DFT results

compound  space group  theory  lattice parameter along the a axis [Å]  unit cell dimension c [Å]  volumetric mass density [g/cm^3]  mean distance to the closest neighbouring atom [Å]
ordered W₀.₂₅Mo₀.₇₅SeTe  P3m1, No. 156  PBE+D3(BJ)  3.380  26.42  8.246  2.609